Computed values

monoclinic Fe₂Zn₅ in C2/m
functional: r2SCAN
bulk modulus B0: 109 GPa